When trigonal Nb₄CN₃ (P3m1, no. 156) is calculated with PET-MAD-S 1.6 (machine-learned potential), the lowest zone-centre optic mode frequency (negative when imaginary) is 62.04 1/cm.
We ran PBE on MgO (Fm-3m) (-1.5% uniaxial strain along [110]) and found that its lowest zone-centre optic mode frequency (negative when imaginary) is 354.5 1/cm, its ⟨ε_∞⟩ is 3.151 and its polarization-averaged long-wavelength refractive index is 1.775. In experiments on unstrained MgO (Fm-3m), the electronic permittivity is 3.01 (single crystal, two-oscillator Lorentz fit, IR reflectance dispersion analysis). In experiments on unstrained MgO (periclase, Fm-3m), the refractive index is 1.737 (single crystal, at 589 nm, synthetic).
We ran PBEsol on trigonal Tl₂As₂SnS₆ (P3̄, no. 147) and found that its lowest zone-centre optic mode frequency (negative when imaginary) is 34.12 1/cm.
We ran SevenNet-0+D3(BJ) (machine-learned potential) on rhombohedral Mg₂GeSiO₆ (R3, no. 146) and found that its lowest zone-centre optic mode frequency (negative when imaginary) is 230.7 1/cm.